| Formula | Space group | Case | Theory | Remark | Result | experiment |
|---|---|---|---|---|---|---|
| Fe4CoPt5 | No. 123 | - | r2SCAN meta-GGA | - | density of electronic states g(E) within roughly 0.2 eV on either side of the Fermi level 0.586 states/eV per atom; DOS spin polarization near E_F -51.85 %; largest single-site spin moment (m_max) 3.219 μB | - |
| β-cupric pyrophosphate | No. 12 | - | DFT (PBEsol) | not the ground state | shortest Cu–neighbor distance in the first coordination shell 1.910 Å; first-shell Cu bond distance (max.) 1.976 Å | - |
| alpha-titanium | - | - | PET-OMat-S (machine-learned potential) | - | VRH shear modulus G 60.30 GPa; polycrystalline Young's modulus (Hill) 152.5 GPa; structural energy difference relative to the P6/mmm form 4.65 meV/atom; VRH Poisson's ratio 0.265; v_L (polycrystal) 6.407 km/s; transverse sound velocity v_t of the polycrystalline aggregate 3.626 km/s | shear modulus = 43.8 GPa (293 K), Young's modulus = 110 GPa (hcp), Poisson's ratio = 0.33 (α (hcp), 293 K), longitudinal speed of sound = 6000 m/s (293 K), transverse speed of sound = 3.11 km/s (polycrystal, 293 K) |
| In2PN | No. 115 | under 2 GPa | DFT (PBE) | without LO-TO splitting | top zone-centre optical mode 428 cm⁻¹ | - |
| PbBiSbTe4 | No. 119 | - | DFT-LDA | - | formation enthalpy -0.07 eV/atom | - |
| TaAlN | No. 129 | - | SCAN | - | density of electronic states g(E) within roughly 0.2 eV on either side of the Fermi level 0.334 states/eV per atom | - |
| Ti4Pt3NiGe4 | R3m | +3% biaxial strain in the (0001) plane | DFT (PBEsol) | - | V/N 17.3 Å3/atom | - |
| Pd | Fm-3m | - | rev-vdW-DF2 | - | K_0 182 GPa | bulk modulus = 180.8 GPa (300 K) |
| GeSnSe4 | - | sheet | r2SCAN meta-GGA | - | electron affinity χ 5.64 eV | - |
| In3Cu3Sb2 | No. 25 | - | DFT (PBE) | - | V/N 23.0 Å3/atom | - |
| InAlS3 | No. 194 | - | DFT-LDA | - | C13 50.66 GPa; C33 173.3 GPa; C44 46.41 GPa; VRH Poisson's ratio 0.328; v_L (polycrystal) 5.850 km/s; transverse sound velocity v_t of the polycrystalline aggregate 2.957 km/s | - |
| Lu2AgTl | Fm-3m | at 4.5 GPa | DFT (PBEsol) | - | lowest zone-center optical phonon frequency (negative if imaginary) 75.61 cm⁻¹ | - |